crystal & case & theory & remark & ⁵⁵Mn Fermi contact parameter [MHz] & ⁵⁵Mn anisotropic hyperfine coupling b (A∥ = a + 2b) [MHz] \\
\hline
hexagonal gallium nitride & zinc dopant on a gallium site next to a manganese dopant on a gallium site, charge -1, spin 2, about Cs symmetry, nucleus: Mn with 4 N at 1.89 to 2.01 Å, part of the defect and with the most spin & DD-PBE0 on HSE06 geometries & transition-metal guests' couplings missed their lab check; the orbital term is left out, and may be large & -100 & -21.0 \\